Calculated properties

compound & space group & case & theory & remark & smallest-magnitude principal value of the ¹³C hyperfine tensor [MHz] & middle principal component of the carbon-13 HFC tensor (ordered by magnitude) [MHz] & ¹³C hyperfine tensor eigenvalue with the largest absolute value [MHz] & core-polarization correction to the ¹³C Fermi-contact hyperfine coupling [MHz] \\
\hline
4H-SiC & P63mc & vacancy of Si next to interstitial F, 4H polytype, charge -1, spin 1, on the hexagonal site of Si, about Cs symmetry, nucleus: C with 4 Si at 1.87 to 1.90 Å, 2.93 Å from the atom with the most spin & DFT-HSE06 & - & 5.38 & 5.46 & 9.14 & -1.07 \\
C & Fd-3m & As on C's site, charge 0, spin 1/2, about C3v symmetry, nucleus: C with 3 C at 1.52 Å and 1 As at 1.79 Å, 1.79 Å from the atom with the most spin & DFT-HSE06 & the cell is far too small for this state & 86.6 & 86.6 & 93.0 & -0.57 \\